At the r2SCAN+rVV10 level, ScTe [Fm3̄m] shows an E_form of -1.29 eV/atom. At the r2SCAN+rVV10 level, the (100) face of La₃₂NTe₂₃ [I4̄] shows an E_surf of 0.89 J m⁻². At the r2SCAN+rVV10 level, the (151) face of Rb₂Co₃Ga₁₃ [Amm2] shows an E_surf of 0.98 J m⁻². According to r2SCAN+rVV10, Hg3ZnF4 [P21/c] has a bulk elastic modulus of 54 GPa. At the HSE level, Ga₂Ti₂O₇ [P2₁/c] shows a total magnetic moment per atom of 0.00 μ_B/atom. At the r²SCAN level, ZnGa₂SnN₄ [I4̄2m] shows a density of 6.37 g/cm³, an E_hull (compound itself excluded from the hull) of 23 meV per atom and an E_coh per atom of 4.04 eV/atom. At the r²SCAN level, CoFeN₂ [I4̄2d] shows an atomic volume of 10.3 Å^3/atom. According to r2SCAN+rVV10, the (0001) face of Mg₂Nb₂CSe₂Cl₂ [P3̄m1] has a WF of 4.01 eV. According to r²SCAN, CaIr₂Al₂ [I4/mmm] has a bulk elastic modulus of 131 GPa. According to r²SCAN, Hf₆Ta₂PbSnB₁₄ [P3m1] has an atomic volume of 11.5 Å^3/atom. At the r²SCAN level, the (121) surface of BeRh2O4 [Pnma] shows an E_surf of 2.07 J m⁻². At the r²SCAN level, KTaB2O6 [Pna21] shows a density of 4.25 g/cm³, an E_hull (compound itself excluded from the hull) of 10 meV per atom and an E_coh per atom of 6.60 eV/atom. At the r2SCAN+rVV10 level, hexagonal WSi₂ [P6₂22] shows a density of 10.01 g/cm³ and an E_coh per atom of 6.27 eV/atom. Experiment gives WSi2 (P6222) a density of 10.12 g/cm³ (CrSi2 type (C40), X-ray density). According to r²SCAN, Mg3Zn2O5 [I4/mmm] has a density of 4.97 g/cm³, an E_hull (compound itself excluded from the hull) of 41 meV per atom and an E_coh per atom of 4.63 eV/atom. At the HSE06+D3 level, HfS₂ [R3̄m] shows an E_form of -1.76 eV/atom. According to vdW-DF3-opt2, ZnMoS4 [I-4] has a density of 3.45 g/cm³ and an E_hull (compound itself excluded from the hull) of 331 meV per atom. According to r2SCAN+rVV10, the (103) face of LaCdSb₂ [P4/nmm] has a WF of 3.79 eV. According to r²SCAN, the (20-1) surface of Ca13Pb2Ti15Tc2O48 [P1] has an E_surf of 1.09 J m⁻². According to r²SCAN, LuMn₂₆Co₂₇ [R3m] has an atomic volume of 11.8 Å^3/atom. According to r2SCAN+rVV10, K₂BeSnSe₄ [I4̄2m] has a mean specific surface energy of the Wulff polyhedron of 0.41 J m⁻², a fraction of the Wulff shape covered by the predominant {hkl} family of 44 %, a flatness of the minimum-surface-energy crystal shape of 1, an elongation of the Wulff shape of 1.76, an equilibrium crystal shape (ECS) sphericity Ψ of 0.91 and a ΔEf (5 nm particle) of -0.912 eV/atom. According to r²SCAN, V₇Te [Pm3̄] has a largest site-resolved magnetic moment of 0.66 μB, a magnetization of 0.05 T, an abs((N_↑ − N_↓)/(N_↑ + N_↓)) at EF of 15 % and a lowest energy among non-FM spin configurations, referenced to FM of 16 meV per magnetic atom. At the r2SCAN+U level, MoTeO₆ [R3̄] (element: O) shows a surface oxygen vacancy formation energy of 0.78 eV. According to r²SCAN, Sc₃SiSb [I4/mmm] has an E_form of -0.80 eV/atom. At the r²SCAN level, the (231) face of Zr₃Se [P4₂/n] shows a WF of 3.53 eV. At the DFT-LDA level, Ta3V2BeSi3 [P63/mcm] shows an E_form of -0.60 eV/atom. According to r2SCANh, Mg31Ti8SnN32 [P1] has a total magnetic moment per atom of 0.00 μ_B/atom. According to r²SCAN, Ru3B2 [P63/mmc] has an E_form of -0.25 eV/atom. At the r²SCAN level, Ba₂CaLaRu₂Ta₂O₁₂ [P4₂/nnm] (remark: the magnetic order is undecided) shows a largest site-resolved magnetic moment of 0.33 μB, a magnetization of 0.05 T, an abs((N_↑ − N_↓)/(N_↑ + N_↓)) at EF of 100 % and a lowest energy among non-FM spin configurations, referenced to FM of 2.5 meV per magnetic atom. According to r2SCANh, AgCu2O4 [C2/m] has a total magnetic moment per atom of 0.00 μ_B/atom. At the r²SCAN level, Y₄C₅ [Pbam] shows an atomic volume of 16.1 Å^3/atom. At the r²SCAN level, Re₄C₂N [P6₃/mmc] (no spin) shows a density of 17.44 g/cm³, an E_coh per atom of 7.00 eV/atom and an electronic density of states at the Fermi level N(EF) of 0.353 per eV per atom. According to r²SCAN, Nb₃O₄N₂ [I4/mcm] has a density of 5.53 g/cm³, an E_hull (compound itself excluded from the hull) of 263 meV per atom, an E_coh per atom of 6.47 eV/atom and an electronic density of states at the Fermi level N(EF) of 0.23 per eV per atom.